First-principles data

O-site F in amorphous In-Zn mixed oxide ([In]:[Zn] = 5:1), O site with Zn–O = 1.90 Å and In–O = 2.09, 2.22 Å before defect formation, EF = E_CBM, chemical potentials from ½F2 and ½O2
functional: HISS
remark: a learned potential made the glass; not checked against measurements; one site in one model
formation energy (charge +1): -1.70 eV

C2H5 adsorbed on the Cu (111) facet
functional: r2SCAN+rVV10//rev-vdW-DF2
remark: the same calculation in rev-vdW-DF2 missed its lab check
formation energy (against CH4(g) and H2(g)): 1.57 eV

CHCC adsorbed on Ru(10-11)
functional: RPBE//rev-vdW-DF2
remark: the same calculation in rev-vdW-DF2 missed its lab check
formation energy (against CH4(g) and H2(g)): 3.93 eV

interstitial H near the interfaces of the Si(001)/SiO2/ZrO2 stack, 1.0 Å into the Si from interface 1, the upper (001) face of Si against SiO2, bonded to 2 Si at charge +1, bonded to 1 Zr at charge -1, Fermi level at the VBM of Si, against H2 molecules
functional: HISS
remark: one site in one model; its depth differs with its charge; not checked against measurements
formation energy (charge -1): 0.89 eV

interstitial F in amorphous InGaZnO4 of low density (4.75 g/cm³), at a site where it rests at charge -1 as a fluoride ion, with F bonded to In at 2.17 Å, In at 2.25 Å, Fermi level at the conduction band minimum, against ½F2
functional: DD-PBE0
remark: a learned potential made the glass; not checked against measurements; one site in one model
formation energy (charge -1): -3.95 eV

OOH adsorbed on the Pt (111) facet
functional: optB88-vdW//rev-vdW-DF2
remark: the same calculation in rev-vdW-DF2 missed its lab check; some starts fell apart, so it may be short-lived
formation energy (against H2O(g) and H2(g)): 3.48 eV

Mo(HF)(NH) on Mo/N-terminated β-Mo2N(001)
functional: optB88-vdW//rev-vdW-DF2
remark: the same calculation in rev-vdW-DF2 missed its lab check; some starts fell apart, so it may be short-lived
formation energy (against Mo(s), HF(g), NH3(g) and H2(g)): 0.25 eV

CHC(O)CCO adsorbed on the Ir (211) facet
functional: RPBE//rev-vdW-DF2
remark: the same calculation in rev-vdW-DF2 missed its lab check
formation energy (against CH4(g), H2O(g) and H2(g)): 6.85 eV

IrH(PF3)2* on Si-terminated IrSi(011) (setting with b < a < c)
functional: optB88-vdW//rev-vdW-DF2
remark: the same calculation in rev-vdW-DF2 missed its lab check
formation energy (against Ir(s), HF(g), PH3(g) and H2(g)): -6.07 eV

F_i in a-In-Zn-O (In:Zn = 1:3), site of a twofold-coordinated fluoride anion at charge -1, F–Zn distances of 1.96 and 2.31 Å, Fermi energy at the conduction band edge, with respect to ½F2
functional: r²SCAN
remark: a learned potential made the glass; not checked against measurements; one site in one model
formation energy (charge -1): -2.45 eV

F interstitial in 10:1:1 (In:Ga:Zn) amorphous In-Ga-Zn oxide, site of a twofold-coordinated fluoride anion at charge -1, F–In distances of 2.07 and 2.21 Å, Fermi energy at the conduction band edge, with respect to ½F2
functional: HSE
remark: a learned potential made the glass; not checked against measurements; one site in one model
formation energy (charge -1): -2.99 eV

SiH2F on Si-terminated NbSi2(10-12)
functional: rev-vdW-DF2
remark: this method missed its lab check
formation energy (against HF(g), SiH4(g) and H2(g)): -1.99 eV

F interstitial in 2:3:1 (In:Ga:Zn) amorphous In-Ga-Zn oxide, site occupied as fluoride at defect charge -1, F bound 1.99 Å from Zn and 2.22 Å from In, electron chemical potential at the CBM, ½F2 reference state
functional: DD-PBE0
remark: a learned potential made the glass; not checked against measurements; one site in one model
formation energy (charge -1): -3.55 eV

CH3CCH2 adsorbate on a Mo/Si-terminated (110) slab of tetragonal MoSi2
functional: RPBE//rev-vdW-DF2
remark: the same calculation in rev-vdW-DF2 missed its lab check
formation energy (against CH4(g) and H2(g)): 3.30 eV

F interstitial in 2:1:2 (In:Ga:Zn) amorphous In-Ga-Zn oxide, fluoride site in the -1 state, F–cation distances 2.07 Å (Zn), 2.12 Å (In), 2.48 Å (In), EF at the CB edge, vs. ½F2
functional: HISS
remark: a learned potential made the glass; not checked against measurements; one site in one model
formation energy (charge -1): -3.67 eV

CH3CH(CH3)O adsorbed on the W (110) facet
functional: rev-vdW-DF2
remark: this method missed its lab check
formation energy (against CH4(g), H2O(g) and H2(g)): 0.30 eV